According to PET-OMat-S (machine-learned potential), rocksalt TlI (biaxially strained by +1% in the (001) plane, cell otherwise fixed) has a strain energy per atom of 0.967 meV/atom and an average in-plane stress (tensile positive) of 0.332 GPa.
According to PET-OMAD-S (machine-learned potential), ordered Hf0.25Ti0.75O2 (space group #12) ((100) biaxial strain, ε = +1%) has a strain energy per atom of 2.095 meV/atom and an average in-plane stress (tensile positive) of 3.167 GPa.
According to PET-OMat-S (machine-learned potential), ordered Si0.5Ge0.25Sn0.25 (space group #115) ((001) biaxial strain, ε = +1.2%) has a strain energy per atom of 2.350 meV/atom and an average in-plane stress (tensile positive) of 1.250 GPa.
According to SevenNet-0 (machine-learned potential), AlGaSc2O6 (space group #8) (+1.5% [100] uniaxial strain, lateral dimensions fixed) has a strain energy per atom of 1.592 meV/atom and a stress along the uniaxial loading direction (positive for tension) of 2.979 GPa.
At the bond-order (force field) level, Cd2SeTe (space group R3m) (-2.4% biaxial strain in the (0001) plane) shows a strain energy per atom of 7.732 meV/atom and an average in-plane stress (tensile positive) of -1.804 GPa.
According to PBE+D3(BJ), ordered Cd0.5Hg0.5Se (space group #160) (biaxially strained by -3% in the (0001) plane, cell otherwise fixed) has a strain energy per atom of 20.36 meV/atom and an average in-plane stress (tensile positive) of -3.822 GPa.
According to EAM (force field), Al8MoTi3 (space group #38) (uniaxially strained by -0.75% along [100]) has a strain energy per atom of 0.091 meV/atom and a stress along the uniaxial loading direction (positive for tension) of -0.243 GPa.
At the Stillinger-Weber (force field) level, an atomically thin sheet of ordered W0.5Mo0.5Te2 (-1% in-plane biaxial strain) shows a strain energy per atom of 2.490 meV/atom and an average in-plane stress σ2D (+ tensile, − compressive) of -1.099 N/m.
According to Stillinger-Weber (force field), ordered ZnSe0.5Te0.5 (space group #160) ((0001) biaxial strain, ε = -1.2%) has a strain energy per atom of 3.702 meV/atom and an average in-plane stress (tensile positive) of -2.039 GPa.
According to PET-OMat-S (machine-learned potential), ordered Si0.5Ge0.5 (space group #25) ((001) biaxial strain, ε = +0.8%) has a strain energy per atom of 1.112 meV/atom and an average in-plane stress (tensile positive) of 1.045 GPa.
According to DFT (PBE), Ti2ZrHfO8 (space group #21) (biaxially strained by +2% in the (100) plane, cell otherwise fixed) has a strain energy per atom of 11.15 meV/atom and an average in-plane stress (tensile positive) of 6.950 GPa.
At the MACE-MPA-0+D3(BJ) (machine-learned potential) level, InGaP2 (space group Pmn21) (+2% uniaxial strain along [100], other dimensions held) shows a strain energy per atom of 3.484 meV/atom and a stress along the uniaxial loading direction (positive for tension) of 2.385 GPa.
According to MACE-MPA-0 (machine-learned potential), TlIn3SbBi3 (space group #38) ((001) biaxial strain, ε = +3%) has a strain energy per atom of 6.207 meV/atom and an average in-plane stress (tensile positive) of 1.087 GPa.
At the DFT (PBE) level, Mg4SiGe (space group R-3m) (+1.6% biaxial strain in the (0001) plane, other dimensions held) shows a strain energy per atom of 4.367 meV/atom and an average in-plane stress (tensile positive) of 1.981 GPa.
According to DFT (PBE), Au6PdPt (space group #123) ((001) biaxial strain, ε = +1.2%) (remark: doubtful) has a strain energy per atom of 0.782 meV/atom.
According to DFT (PBEsol), I2O5 (space group #14) ((010) biaxial strain, ε = -1.5%) has a strain energy per atom of 1.284 meV/atom and an average in-plane stress (tensile positive) of -0.933 GPa.
At the DFT (PBEsol) level, ordered GaP0.5As0.5 (space group #31) ((001) biaxial strain, ε = +2%) shows a strain energy per atom of 6.214 meV/atom and an average in-plane stress (tensile positive) of 2.358 GPa.
At the DFT (PBE) level, an atomically thin sheet of ZnCl2 (+1% in-plane biaxial strain) shows a strain energy per atom of 0.892 meV/atom and an average in-plane stress σ2D (+ tensile, − compressive) of 0.548 N/m.
According to MACE-MPA-0 (machine-learned potential), Hf2SrBaO6 (space group #65) (uniaxially strained by +1.5% along [100]) has a strain energy per atom of 1.107 meV/atom and a stress along the uniaxial loading direction (positive for tension) of 2.470 GPa.
At the DFT (PBE) level, TiO2 (space group #227) (biaxially strained by +3% in the (001) plane, cell otherwise fixed) shows a strain energy per atom of 23.90 meV/atom and an average in-plane stress (tensile positive) of 5.083 GPa.
At the GFN1-xTB (tight binding) level, rock-salt TiN (space group Fm-3m) (-0.8% uniaxial strain along [111]) shows a strain energy per atom of 0.439 meV/atom and a stress along the uniaxial loading direction (positive for tension) of -2.187 GPa.
According to DFT (PBEsol), Ni6Fe5Mn (space group #123) (biaxially strained by -3% in the (001) plane, cell otherwise fixed) (remark: doubtful) has a strain energy per atom of 30.23 meV/atom.
According to DFT-LDA, MgCaNH (space group #109) ((100) biaxial strain, ε = +1.5%) has a strain energy per atom of 2.870 meV/atom and an average in-plane stress (tensile positive) of 2.292 GPa.
According to Stillinger-Weber (force field), a sheet of WSSe (+1.2% biaxial strain in its plane) has a strain energy per atom of 3.997 meV/atom and an average in-plane stress σ2D (+ tensile, − compressive) of 1.738 N/m.
At the PET-OMat-S (machine-learned potential) level, AgPtMo2 (space group #25) (uniaxially strained by -2.4% along [010]) shows a strain energy per atom of 8.733 meV/atom and a stress along the uniaxial loading direction (positive for tension) of -7.421 GPa.
At the MACE-MPA-0 (machine-learned potential) level, an atomically thin sheet of SnTiZrSe6 (+1.2% in-plane biaxial strain) shows a strain energy per atom of 2.418 meV/atom and an average in-plane stress σ2D (+ tensile, − compressive) of 0.753 N/m.
According to DFT (PBEsol), In2AlGaO6 (space group Cm) (+1.5% biaxial strain in the (100) plane) has a strain energy per atom of 2.920 meV/atom and an average in-plane stress (tensile positive) of 2.942 GPa.
According to DFT (PBE), Sc2Zn2O5 (space group #194) ((11-20) biaxial strain, ε = -0.75%) has a strain energy per atom of 0.996 meV/atom and an average in-plane stress (tensile positive) of -1.570 GPa.
At the PET-OMat-S (machine-learned potential) level, Ta2Nb3N5 (space group P-6m2) (-0.75% biaxial strain in the (0001) plane) shows a strain energy per atom of 3.024 meV/atom and an average in-plane stress (tensile positive) of -5.861 GPa.
At the PET-OMAD-S (machine-learned potential) level, NbZrCN (space group #99) ((001) biaxial strain, ε = +1.5%) shows a strain energy per atom of 9.317 meV/atom and an average in-plane stress (tensile positive) of 8.383 GPa.
According to DFT (PBE), Al4Sr (space group #139) (uniaxially strained by +3% along [001]) has a strain energy per atom of 6.067 meV/atom and a stress along the uniaxial loading direction (positive for tension) of 2.868 GPa.
According to PET-OMAD-S (machine-learned potential), PTaO4 (space group Cmmm) (+3% uniaxial strain along [010]) has a strain energy per atom of 16.77 meV/atom and a stress along the uniaxial loading direction (positive for tension) of 18.27 GPa.